First-principles data

| compound | space group | case | method | remark | result |
|---|---|---|---|---|---|
| B1 neptunium monosulfide | - | (001)-oriented surface, film thickness 13.5 Å | PBEsol+SOC | - | surface energy σ 1.19 J/m2 |
| MoCrC2 | #194 | - | SevenNet-0 (machine-learned potential) | - | Voigt–Reuss–Hill shear modulus 90.95 GPa; isotropic Young's modulus in the Voigt–Reuss–Hill (VRH) scheme 244.8 GPa; single-crystal elastic constant C11 317.1 GPa; single-crystal elastic constant C12 200.6 GPa; single-crystal elastic constant C13 208.5 GPa; single-crystal elastic constant C33 609.1 GPa |
| α-Ta2C | P-3m1 | Re substituting for Ta, 1 in 18 | AM05 | doubtful: it includes the strain energy of another functional's geometry | ΔE_sub 1.16 eV |
| Al7P3AsSb3 | R3m | S substituting for P (site 2 of 3), 1 in 9 | r²SCAN | doubtful | net spin magnetisation per cell 0.250 μB; largest single-site spin moment (m_max) 0.012 μB |
| MgScNb2N4 | P2/m | neutral Sc vacancy, 32-atom cell, from the pure elements | vdW-DF-C09 | doubtful: it includes the strain energy of another functional's geometry | ΔEf 5.01 eV |
| V2MoO6 | #136 | (100)-oriented surface, film thickness 9.3 Å | r²SCAN | - | DOS within ~0.2 eV of EF 0.284 states/eV per atom; spin polarisation near the Fermi level 86.06 %; largest single-site spin moment (m_max) 1.413 μB |
| Cu2CdSiS3Se | Cm | (010) surface, 15.5 Å film | r2SCAN+D3(BJ)-ATM | - | E_vac − E_CBM 4.13 eV |
| ordered Mg0.125Zn0.875S0.125Se0.875 | #8 | point defect Cu_Zn (site 5 of 5), 14.3% Cu doping | HSE06 | - | computed widest gap in the density of states around EF 2.321 eV; computed gap between the highest occupied and lowest unoccupied levels 0.000 eV |
| ordered Sn0.5Ge0.5Te | #43 | (100)-oriented surface, film thickness 15.1 Å | HISS+SOC | - | ionization potential (IP) 4.78 eV |
| BaCe2ZnS5 | #140 | - | B3LYP | doubtful | computed widest gap in the density of states around EF 1.990 eV |
| Ti2NbCo | Cmmm | - | r²SCAN | - | computed energy gap 0.00 eV |
| YBiCl6 | #5 | point defect S_Cl (site 2 of 3), 1 out of 24 | rVV10 | - | computed widest gap in the density of states around EF 2.729 eV; computed gap between the highest occupied and lowest unoccupied levels 0.689 eV |
| AlOCl (aluminum oxychloride) | - | point defect Va_O^{0} in a sheet, 24-site supercell | r²SCAN | - | E_vac − E_CBM 3.90 eV |
| CaCoSi | #129 | (100)-oriented surface, film thickness 13.5 Å | LDA | doubtful: it includes the strain energy of another functional's geometry | surface energy σ 1.49 J/m2 |
| YSeF | P63/mmc | (11-20) surface, 7.9 Å film | GGA-PBEsol | - | E_vac − E_CBM 3.43 eV |
| alpha-iron disilicide | - | point defect As_Fe, 1 out of 8 | GGA-PBEsol | - | unit-cell edge length a 2.748 angstrom; c 5.123 angstrom; average of the 8 shortest interatomic distances from the doping site 2.513 angstrom; relative variation of the volume per atom 5.597 % |
| Au2Ag2SnBi | #107 | (100)-oriented surface, film thickness 6.2 Å | r²SCAN | - | surface energy σ 0.69 J/m2 |
| ordered Cd0.8Hg0.2S0.2Se0.8 | #44 | - | HSE06 | - | heat of formation -0.67 eV atom⁻¹ |
| LaYRu4 | #216 | point defect Mn_Ru, 1 out of 16 | HSE06 | doubtful: it includes the strain energy of another functional's geometry | ΔE_sub -0.28 eV |
| ordered LaNiGe0.5Si0.5 | #187 | - | GGA-PBEsol | - | heat of formation -0.72 eV atom⁻¹ |
| chalcopyrite CuAlS2 | I-42d | Co substituting for Al, 1 in 8 | r²SCAN | - | unit-cell edge length a 5.279 angstrom; c 10.51 angstrom; average of the 4 shortest interatomic distances from the doping site 2.259 angstrom; relative variation of the volume per atom -0.336 % |
| Ca6PdAu5 | #65 | (010)-oriented surface, film thickness 7.5 Å | HISS | - | E_vac − EF 2.93 eV |
| HfSnS4 | #15 | - | WC | - | reciprocal of the direction-averaged inverse hole effective mass 0.959 m₀ |
| La3AgO6 | P2/m | (110) surface, 9.5 Å film | HSE06 | - | average nearest-neighbor distance 2.155 angstrom; height difference between the highest and lowest nuclei in the film 8.350 angstrom; shortest interatomic contact 1.974 angstrom |